First-principles data

CuSn [P6/mmm] by r2SCAN => density of electronic states g(E) within roughly 0.2 eV on either side of the Fermi level 0.387 states/eV per atom, relative total energy (P63/mmc phase taken as zero) 107.7 meV per atom